HSE run on orthorhombic Cs₄SrS₃ (space group No. 36) finished: calculated E_gap = 3.13 eV